{"formula": "amorphous InGaZnO4 of low density (5.53 g/cm³)", "case": "O atom (bonded to 2 In and 1 Ga; 2.64 Å from the defect) at interstitial H (charge -1; as H on metal; nearest metals Zn at 1.7 Å, In at 1.9 Å, Zn at 2.9 Å, In at 2.9 Å and In at 3.4 Å)", "xc": "r2SCAN", "remark": "not checked against measurements; a learned potential made the glass; usually not the lowest form at this charge; without the cell's charged background, about 0.2 eV higher per unit of positive charge; with the core hole its sign may differ", "initial-state contribution to the O 1s binding energy shift from the average over O atoms in the defect-free film [eV]": 0.11, "defect-induced initial-state shift in the O 1s binding energy of the same atom [eV]": -0.17}